First-principles data

NbB2 (P6/mmm), Zr on Nb's site by RPBE on r2SCAN geometries (remark: not checked against measurements) → Zr impurity formation energy, referenced to bulk Zr and bulk Nb -0.80 eV
clean InN (10-10), reaction N2H4(g) → N2H3* + H* (dissociative adsorption; N2H3 goes to the In atom and H to the N atom) at two bonded surface atoms (bare In and bare N), periodic surface cell, 1.61 nm² by transition-state theory on rev-vdW-DF2//r2SCAN+rVV10 (remark: r2SCAN+rVV10 missed its lab check on barriers) → common logarithm of the rate constant in s⁻¹ for the adsorbed reactant to cross the barrier at 400 °C 8.7, common logarithm of the rate constant in s⁻¹ for the adsorbed reactant to cross the barrier at 550 °C 9.6, common logarithm of the rate constant in s⁻¹ for the adsorbed reactant to cross the barrier at 700 °C 10.2